DFT results

defective monoclinic Hf0.25Zr0.75O2 (P21/c) containing non-charge-compensated O vacancies, 4.69% of O sites, 0 GPa, Zr24Hf8O61 quasirandom supercell, single configuration / DFT (PBEsol) (remark: not checked against measurements) / mean static k value at fixed strain 20.6 / mean optical dielectric constant 6.26 / smallest principal component of the clamped static dielectric tensor 16.4 / median principal value of the static relative permittivity tensor, constant strain 21.7 / largest eigenvalue of the static dielectric tensor at fixed strain 23.8
bcc Mo(110) / CrB-type ZrAl(001) junction, from bottom to top, interface supercell of 14:5 surface cells, strain no more than 2.1%, close-packed rows 7° off those of the crystal before / r2SCAN + Landauer transport (remark: this method missed its lab check on sharp joins of pure metals; an idealized interface; it has moments that may be an artifact; a lower structure may exist) / RA product 2.28 fΩ m² / electron reflection coefficient R (mean), bottom Mo side incidence 78.3 % / mean backscattering probability for electrons from the upper ZrAl 41.6 % / area-normalized Landauer conductance 0.2623 ×10¹⁵ S/m²
(10-14) MnCl2 surface, reaction Mn(py)* + pyridine(g) → Mn(py)2* (py = pyridine) at a top Mn atom (originally bonded to 5 Cl), 1.58 nm² supercell / r2SCAN+rVV10 (remark: not checked against measurements; a state may be metastable) / reaction energy of the ligand uptake step -0.51 eV
HfF4(100), reaction Hf(Me2amd)2* + 2 F* → Hf vacancy + HfF2(Me2amd)2(g) (Me2amd = N,N'-dimethylacetamidinate) at a top Hf atom (originally bonded to 6 F), 1.52 nm² cell / r2SCAN+rVV10 (remark: not checked against measurements; a state may be metastable) / desorption energy (E_des) of the etch product 4.56 eV
CH3NHCCH2* → CH2CNHCH2* + H* on Ni(111) / rev-vdW-DF2 / length of the breaking C-H bond in the transition state 1.49 Å / ν‡ (magnitude of the imaginary frequency, fixed slab) 943 cm^-1 / q_Bader(ads) at the TS -0.40 e / E_ZPE(TS) − E_ZPE(IS) -0.19 eV
short-circuited RuO2(100)/HfO2(001)/RuO2(100) capacitor with a polar Pca2_1 film and O-terminated electrodes, 8 cation planes thick, rutile RuO2 strained to fit the film, abrupt single-domain model, polarization counted from cubic fluorite / PBEsol on r2SCAN+rVV10 geometries (remark: not checked against measurements; an electrode reconstructed; sensitive to spin) / out-of-plane electric field E_film (negative if opposed to the polarization P) -8.8 MV/cm
intermediate minimum on the potential energy surface for the gas-phase ligand exchange CuCl + BH3 → CuH + BH2Cl, singlet, with both the reactant and the product bonds / r2SCAN-D4//ωB97X-D3(BJ) (remark: not checked against measurements) / 298 K enthalpy referenced to the isolated reactants -112.7 kJ/mol
amorphous InZnO_x (In/Zn = 1/1), In atom (bonded to 5 O and 1 H; to 5 O without the defect; 2.35 Å from the defect) at an O vacancy holding two H (charge +2; as one H on metal and a hydroxyl; the missing O was bonded to 4 In; nearest metals In at 1.9 Å, In at 2.2 Å, In at 2.3 Å, In at 2.3 Å and Zn at 3.5 Å) / DFT (r2SCAN) (remark: not checked against measurements; a learned potential made the glass; without the cell's charged background, about 0.2 eV higher per unit of positive charge; with the core hole its sign may differ) / In 1s binding energy shift without final-state effects, relative to the In average in the defect-free film 0.11 eV / In 1s binding energy shift in the initial-state approximation, relative to the same atom without the defect 0.31 eV
aqueous cleavage of the Hf-O bond of Hf(OH)3-OTi(OH)3 (a cluster model of doped or mixed HfO2) by acid hydrolysis with H3O⁺, microsolvated by 3 additional H2O, c(etchant) = 1 mol/L, bond hydrolysis / ωB97M-V/SMD//B3LYP-D4 (remark: this method missed its lab check; the change with temperature is unreliable; the metal has fewer neighbors than in many solids, so may react far more easily than its film; the metal may hold too few waters; ωB97M-V's barriers on metals are below measured ones; forms with a further bridge, which can be much lower, were left out) / activation free energy at 80 °C (largest rise from the reactants or any earlier minimum) 77.2 kJ/mol / base-10 logarithm of the per-bond Eyring rate in s⁻¹ at 80 °C and an etchant concentration of 1 mol L⁻¹ 1.4 / activation free energy at 160 °C (largest rise from the reactants or any earlier minimum) 79.8 kJ/mol / base-10 logarithm of the per-bond Eyring rate in s⁻¹ at 160 °C and an etchant concentration of 1 mol L⁻¹ 3.3
gaseous Y(MeCp), name: (methylcyclopentadienyl)yttrium / ωB97M-V without VV10//ωB97X-D3(BJ) (remark: not checked against measurements; a ground state's spin is unsure) / mean static electronic polarisability 28.7 Å³
AlMe3 adsorbed on fluorinated α-Al2O3(0001), with 5.1 terminal F and 5.1 bridging F per nm², molecular adsorbate, areal density 0.73 nm⁻² / r2SCAN+rVV10 (remark: not checked against measurements; partly dissociated, with a bond stretched by over 18%; at best metastable, as a reacted form is lower in r2SCAN+rVV10) / E_ads (vs. ½ Al2Me6) -1.15 eV
hexagonal Zr5Sn3P [P63/mcm], r2SCAN-optimized geometry / DFT (r2SCAN) / vF (Fermi-surface average) 3.75 ×10⁵ m/s